DFT results

| crystal | symmetry | system | theory | remark | result |
|---|---|---|---|---|---|
| In2Ga2BAs5 | Cm | point defect N(As) (site 2 of 5), 1 in every 15 substituted | r2SCAN | - | calculated energy separation between the highest filled and lowest empty states 0.178 eV |
| Pb7Se6Te | R-3m | neutral point defect Se(Pb) (site 3 of 4), 42-atom host supercell, chemical potentials taken from the elemental phases | LDA | doubtful: it includes the strain energy of another functional's geometry | ΔE_f 2.7 eV |
| MoPt3 | I4/mmm | - | r2SCAN | - | V/N 15 Å³/atom |
| Fe4Zn3 | - | (001)-cut slab, around 10 Å thick, {100} surface in the parent cubic setting | PBEsol+SOC | - | near-Fermi-level density of states (DOS, window half-width ≈ 0.2 eV) 0.814 states/eV per atom; maximum site-projected spin moment 2.189 Bohr magnetons; maximum on-site orbital magnetic moment (absolute value) 0.051 Bohr magnetons |
| Zr2Co2Sn | P4/mbm | (100) facet, 10.6 Å thin film | r2SCAN+rVV10 | - | WF 3.5 eV |
| Sr2Pd | I4/mcm | (101) facet, 12.7 Å thin film | PET-OMAD-S (machine-learned potential) | - | E_surf 0.4 J m-2 |
| Pt5Cu | P4/mmm | neutral point defect v(Cu), Pt-rich case, periodic cell with 24 atoms | r2SCAN+D3(BJ) | - | ΔE_f 1.4 eV |
| Nb2Co3Sn | - | (10-10) film, about 9 Å thick (on the ordered crystal's own axes), with Ni for the outermost Co | BEEF-vdW | - | near-Fermi-level density of states (DOS, window half-width ≈ 0.2 eV) 1.246 states/eV per atom |
| Bi4Sb2SeTe8 | P3m1 | neutral point defect v(Bi) (site 2 of 4), 45-atom host supercell, chemical potentials taken from the elemental phases | SevenNet-l3i5+D3(BJ) (machine-learned potential) | - | ΔE_f 1.6 eV |
| In5GaP5Sb | Pmm2 | neutral point defect v(In) (site 2 of 5), 24-atom host supercell, chemical potentials taken from the elemental phases | PET-OMat-S (machine-learned potential) | - | ΔE_f 2.0 eV |
| Ta3TiMo5 | Cm | - | SCAN+rVV10 | - | near-Fermi-level density of states (DOS, window half-width ≈ 0.4 eV) 0.775 states/eV per atom |
| SrCuNiF6 | C2 | (100) surface, 10.8 Å film | HISS | - | electron affinity 3.7 eV |
| RuIrCo4 | Amm2 | (010) surface, 7.8 Å film | HSE06 | - | maximum site-projected spin moment 2.240 Bohr magnetons |
| ordered IrGa0.2Al0.8 | P4/mmm | neutral point defect v(Al) (site 2 of 2), 40-atom host supercell | HSE06 | - | near-Fermi-level density of states (DOS, window half-width ≈ 0.4 eV) 0.103 states/eV per atom |
| Co3GaAl2 | P4/mmm | - | PBEsol+SOC | - | calculated energy gap 0.0 eV |
| ordered Sb2Se1.5Te1.5 | - | neutral point defect v(Te) (site 1 of 3) in a sheet, 20-atom host supercell, chemical potentials taken from the elemental phases | LDA | doubtful: it includes the strain energy of another functional's geometry | ΔE_f 1.5 eV |
| Ag6SnSb | P4/mmm | - | HISS | doubtful | near-Fermi-level density of states (DOS, window half-width ≈ 0.4 eV) 0.229 states/eV per atom |
| ScZrSi | P4/nmm | (100) facet, 8.0 Å thin film | r2SCAN+rVV10 | - | near-Fermi-level density of states (DOS, window half-width ≈ 0.2 eV) 0.944 states/eV per atom |
| ordered Mn2Ga0.5Al0.5 | - | (100)-cut slab, ~8 Å slab cut parallel to {110} of the tetragonal parent structure, with Si occupying the outermost Al sites | HSE06 | - | near-Fermi-level density of states (DOS, window half-width ≈ 0.2 eV) 0.230 states/eV per atom; spin polarization near the Fermi level 9.38 %; maximum site-projected spin moment 3.819 Bohr magnetons |
| Ag2RhBr6 | P-31m | - | r2SCAN+D3(BJ) | - | near-Fermi-level density of states (DOS, window half-width ≈ 0.2 eV) 0.943 states/eV per atom |
| BaSbAsP | Cm | - | HSE06 | - | calculated energy gap 0.7 eV |
| Ba2Pt6BSb | R-3m | - | rev-vdW-DF2 | - | near-Fermi-level density of states (DOS, window half-width ≈ 0.4 eV) 0.434 states/eV per atom |
| VPt3 | Pm-3m | (311) surface, 3.5 Å film | PET-OMat-S (machine-learned potential) | - | E_surf 2.0 J m-2 |
| WNi2 | Immm | - | PET-OMat-S (machine-learned potential) | - | wavenumber of the lowest-lying optical phonon at the Brillouin zone centre (negative if imaginary) 144.6 cm-1 |
| BePbZn6S8 | Cm | neutral point defect Be(Zn) (site 1 of 6), 32-atom host supercell, chemical potentials taken from the elemental phases | HSE06 | doubtful: it includes the strain energy of another functional's geometry | ΔE_f 0.0 eV |
| KInTe2 | I4/mcm | (100) facet, 12.8 Å thin film | HSE06 | - | E_surf 0.1 J m-2 |
| SrAgZnSi2 | I-4m2 | (100) facet, 8.5 Å thin film | r2SCAN | - | near-Fermi-level density of states (DOS, window half-width ≈ 0.2 eV) 0.345 states/eV per atom |
| W2S2SeTe | Cm | sheet, 1 layer | r2SCAN+D3(BJ) | - | ΔH_f -0.6 eV/atom |
| Zn2Ge2Sb3P | C2 | - | HSE06 | - | direction-averaged hole mass m_h (harmonic mean) 0.119 m_e; ΔH_mix relative to ZnGeP2 (I-42d) and ZnGeSb2 (I-42d) 26.91 meV atom⁻¹ |
| Sc2MnC2 | C2/m | (001) facet, 10.8 Å thin film | HSE06 | - | calculated energy gap 0.0 eV |
| Zr2TiSi2 | P4/mbm | - | PBEsol | - | elastic tensor component C33 218.5 GPa; elastic tensor component C44 128.1 GPa; Poisson's ratio (Voigt–Reuss–Hill average) 0.225; polycrystalline longitudinal sound velocity 7.107 km/s; S-wave velocity of the polycrystalline material 4.233 km/s; elastic-constant Debye temperature T_D 540.0 K |
| CsK2Br3 | P-3m1 | - | LDA | - | calculated largest energy gap near the Fermi level 3.918 eV; calculated energy separation between the highest filled and lowest empty states 3.918 eV |